Simulation summary

According to PBE0-D3(BJ)//ωB97X-D3(BJ), an intermediate of the gas-phase ligand exchange MoO2Br2 + AlH(CH3)2 → MoH(O)2Br + Al(CH3)2Br (singlet, with both the old and the new bonds) (remark: not checked against measurements) has a H − H(separated reactants) at 298 K of -103.8 kJ mol⁻¹. According to r2SCAN-D4//ωB97X-D3(BJ), the product complex of the gas-phase ligand exchange IrF6 + AlCl3 → IrClF5 + AlCl2F (quartet) (remark: not checked against measurements; strong spin-orbit coupling is left out) has a H − H(separated reactants) at 298 K of -134.1 kJ mol⁻¹. According to ωB97M-V//ωB97X-D3(BJ), the reactant complex of the gas-phase ligand exchange Ir(EtCp)(chd) + Al(CH3)3 → Ir(CH3)(chd) + Al(EtCp)(CH3)2 (singlet; chd: 1,3-cyclohexadiene) (remark: not checked against measurements) has a H − H(separated reactants) at 298 K of -29.7 kJ mol⁻¹. At the PW6B95-D3(BJ)//ωB97X-D3(BJ) level, the reactant complex of the gas-phase oxidative addition Rh(C2H4)Cp + HCl → RhH(C2H4)CpCl (spin multiplicity 1) (remark: not checked against measurements) shows a H − H(separated reactants) at 298 K of -43.8 kJ mol⁻¹. At the PBE0-D3(BJ)//ωB97X-D3(BJ) level, an intermediate in the gas-phase ligand-exchange reaction MoO2F2 + BH3 → MoH(O)2F + BH2F (S = 0, new bonds formed and old bonds not yet broken) (remark: not checked against measurements) shows a H − H(separated reactants) at 298 K of -66.7 kJ mol⁻¹. According to PW6B95-D3(BJ)//ωB97X-D3(BJ), the product complex of the gas-phase protolysis Nb((CH3)3CN)(N(CH3)2)3 + HCOOH → Nb((CH3)3CN)(N(CH3)2)2(HCOO) + HN(CH3)2 (spin multiplicity 1) (remark: not checked against measurements) has a H − H(separated reactants) at 298 K of -154.3 kJ mol⁻¹. According to ωB97M-V//ωB97X-D3(BJ), the reactant complex of the gas-phase ligand exchange AlCl3 + Zn(C2H5)2 → Al(C2H5)Cl2 + Zn(C2H5)Cl (singlet) (remark: not checked against measurements) has a H − H(separated reactants) at 298 K of -44.5 kJ mol⁻¹. At the r2SCAN-D4//ωB97X-D3(BJ) level, the reactant complex of the gas-phase ligand exchange MoH2Cp2 + AlCl3 → MoHCp2Cl + AlHCl2 (spin multiplicity 1) (remark: not checked against measurements) shows a H − H(separated reactants) at 298 K of -134.8 kJ mol⁻¹. At the PW6B95-D3(BJ)//ωB97X-D3(BJ) level, the reactant complex of the gas-phase ligand exchange Ni(acac)2 + AlCl3 → Ni(acac)Cl + Al(acac)Cl2 (triplet; acac: acetylacetonate) (remark: not checked against measurements; a ground state's spin is unsure) shows a H − H(separated reactants) at 298 K of -170.7 kJ mol⁻¹. According to r2SCAN-D4//ωB97X-D3(BJ), the product complex (PC) for the silylation ZrF4(g) + SiH4(g) → Zr(SiH3)F3(g) + HF(g) (spin multiplicity 1) (remark: not checked against measurements) has a H − H(separated reactants) at 298 K of 183.8 kJ mol⁻¹. According to r2SCAN-D4//ωB97X-D3(BJ), the reactant complex of the gas-phase reaction MoOF4 + Si(CH3)(OSiH3)3 → MoO(CH3)F3 + SiF(OSiH3)3 (singlet; second reactant: a molecular model of a methyl; surface modeled: a low-k organosilicate) (remark: not checked against measurements) has a H − H(separated reactants) at 298 K of -54.3 kJ mol⁻¹. At the ωB97M-V//ωB97X-D3(BJ) level, the reactant complex of the gas-phase oxidative addition Ir(Me-amd)(CO) + HCl → IrH(Me-amd)Cl(CO) (singlet; Me-amd: N,N'-dimethylacetamidinate) (remark: not checked against measurements) shows a H − H(separated reactants) at 298 K of -83.7 kJ mol⁻¹. According to PW6B95-D3(BJ)//ωB97X-D3(BJ) (ωB97X-V for some structures), the reactant complex of the gas-phase oxidative addition Ru(cymene) + HCl → RuH(cymene)Cl (triplet; cymene: p-cymene) (remark: not checked against measurements) has a H − H(separated reactants) at 298 K of -44.6 kJ mol⁻¹. At the PW6B95-D3(BJ)//ωB97X-D3(BJ) level, the product complex of the gas-phase abstraction TaF5 + SiH3 → TaF4 + SiH3F (doublet) (remark: not checked against measurements; strong spin-orbit coupling is left out) shows a H − H(separated reactants) at 298 K of -79.6 kJ mol⁻¹. According to ωB97M-V//ωB97X-D3(BJ), the pre-reaction complex of the gas-phase silylation AlF3 + Si2H6 → Al(SiH3)F2 + SiH3F (spin multiplicity 1) (remark: not checked against measurements) has a H − H(separated reactants) at 298 K of -39.2 kJ mol⁻¹. At the PBE0-D3(BJ)//ωB97X-D3(BJ) level, the product complex of the gas-phase ligand exchange Al(CH3CH(CH3)O)(CH3)2 + AlH3 → AlH(CH3CH(CH3)O)(CH3) + AlH2(CH3) (singlet) (remark: not checked against measurements) shows a H − H(separated reactants) at 298 K of -196.4 kJ mol⁻¹. According to PBE0-D3(BJ)//ωB97X-D3(BJ), the prereactive complex in the gas-phase abstraction reaction of RuF5 with SiCl3 forming RuF4 and SiCl3F (quintet) (remark: not checked against measurements) has a H − H(separated reactants) at 298 K of -74.4 kJ mol⁻¹. According to PW6B95-D3(BJ)//ωB97X-D3(BJ), the reactant complex of the gas-phase reaction Ru(dmbd)(CO)2 + Si(NH2)4 → RuH(NHSi(NH2)3)(dmbd)(CO)2 (singlet; second reactant: a molecular model of an amino group; surface modeled: silicon nitride; dmbd: 2,3-dimethylbutadiene) (remark: not checked against measurements) has a H − H(separated reactants) at 298 K of -104.9 kJ mol⁻¹. According to r2SCAN-D4//ωB97X-D3(BJ), the product complex of the gas-phase reaction Si(CH3)3(N(CH3)2) + B(OH)(OSiH3)2 → Si(CH3)3(OB(OSiH3)2) + HN(CH3)2 (singlet; second reactant: a molecular model of boron's hydroxyl; surface modeled: silica) (remark: not checked against measurements) has a H − H(separated reactants) at 298 K of -119.9 kJ mol⁻¹. At the r2SCAN-D4//ωB97X-D3(BJ) level, the reactant complex of the gas-phase oxygen transfer RhCl3 + N2O → RhOCl3 + N2 (spin multiplicity 1) (remark: not checked against measurements; a ground state's spin is unsure) shows a H − H(separated reactants) at 298 K of -37.1 kJ mol⁻¹. At the ωB97M-V//ωB97X-D3(BJ) level, the reactant complex of the gas-phase reaction Ru(C2H5)Cp(CO) + cyclo[NHSiH2NHSiH2] → RuH(cyclo[NSiH2NHSiH2])(C2H5)Cp(CO) (singlet; second reactant: a molecular model of a silazane ring of two Si; surface modeled: silicon nitride) (remark: not checked against measurements; a structure keeps a stray imaginary mode) shows a H − H(separated reactants) at 298 K of -106.1 kJ mol⁻¹. According to ωB97M-V//ωB97X-D3(BJ), the initial complex of Ga(C2H5)3 with AlCl3 on the gas-phase ligand-exchange pathway to Ga(C2H5)2Cl + Al(C2H5)Cl2 (spin multiplicity 1) (remark: not checked against measurements) has a H − H(separated reactants) at 298 K of -44.4 kJ mol⁻¹. According to PBE0-D3(BJ)//ωB97X-D3(BJ), the gas-phase ZrF4 + AlH3 ligand-exchange product complex before dissociation into ZrHF3 and AlH2F (spin multiplicity 1) (remark: not checked against measurements) has a H − H(separated reactants) at 298 K of -99.2 kJ mol⁻¹. According to PW6B95-D3(BJ)//ωB97X-D3(BJ), an intermediate in the gas-phase ligand-exchange reaction ZnCl2 + Al(CH3)3 → Zn(CH3)Cl + Al(CH3)2Cl (S = 0, new bonds formed and old bonds not yet broken) (remark: not checked against measurements) has a H − H(separated reactants) at 298 K of -96.6 kJ mol⁻¹.